Computed values

Te on Si's site near the interface of pseudomorphic Si0.75Ge0.25 on Si(001), 2.1 Å into the Si0.75Ge0.25 from interface 1, at a site bonded to 4 Si, Fermi level at the VBM of Si0.75Ge0.25, against trigonal Te and Si by HSE06 hybrid DFT (remark: one site in one model; includes a wider rearrangement of the stack; not checked against measurements) -> E_f (q = +2) 1.04 eV, E_f (q = +1) 1.55 eV, E_f (q = 0) 2.28 eV
interstitial O near the interface of SiO2 on the polar faces of Al0.25Ga0.75N, 5.7 Å into the amorphous SiO2 from interface 2, the N face, (000-1), of Al0.25Ga0.75N against SiO2, bonded to 1 O + 1 Si at charge +1, bonded to 1 Ga + 1 Si at charge -2, Fermi level at the VBM of Al0.25Ga0.75N, against O2 molecules by HISS (remark: one site in one model; includes a wider rearrangement of the stack; the defect moves or rebonds away from this site; not converged with the cell's size; its depth differs with its charge; not checked against measurements) -> E_f (q = -2) 7.04 eV
CH3CH(CH3)NCCH3 surface species on a Ni2Al3(10-11) slab with aluminum termination by rev-vdW-DF2 (remark: this method missed its lab check) -> formation energy taking CH4(g), NH3(g) and H2(g) as reference states 2.74 eV
CH3NC(CH3)N–NiSi(010) adsorption system (nickel/silicon surface termination, Miller indices in the b < a < c setting) by rev-vdW-DF2 (remark: this method missed its lab check) -> formation energy taking CH4(g), NH3(g) and H2(g) as reference states 1.93 eV
atomic H adsorbed on Si-terminated PtSi(011) (axes b < a < c) precovered with 17.7 Pt per nm², 1.58 nm² cell by rev-vdW-DF2 (remark: this method missed its lab check on clean surfaces) -> formation energy with H2(g) as the reference state -0.40 eV, change in adsorbate binding energy from the clean surface (positive = weakened, negative = strengthened) 0.24 eV
Ge on Si's site near the interface of SiO2 on Si0.75Ge0.25(001) strained to Si, 1.2 Å into the amorphous SiO2 from interface 1, at a site bonded to 4 O, Fermi level at the VBM of Si0.75Ge0.25, against Ge and Si by HISS (remark: one site in one model; not checked against measurements) -> E_f (q = 0) 3.88 eV
interstitial oxygen near the interface between amorphous Al2O3 and the underlying amorphous In3GaZn2O8, 2.6 Å into the amorphous In3GaZn2O8 from interface 2, bonded to 1 O + 1 Zn at charge +1, bonded to 1 Ga + 1 In + 1 Zn at charge -2, Fermi level at the VBM of amorphous In3GaZn2O8, against O2 molecules by r2SCAN meta-GGA (remark: one site in one model; not converged with the cell's size; not checked against measurements) -> E_f (q = +1) 0.75 eV
SiH3SiHSiH3 adsorbed on Ru/Si-terminated CsCl-type RuSi(110) precovered with 2.1 tmm per nm², 0.97 nm² cell, tmm: trimethylenemethane by rev-vdW-DF2 (remark: this method missed its lab check on clean surfaces; the surface itself rearranges; a bond is so stretched that an adsorbate may be little more than its pieces; the layer rearranges into a higher form than its reference, and a lower one may exist) -> formation energy with SiH4(g) and H2(g) as reference states -2.64 eV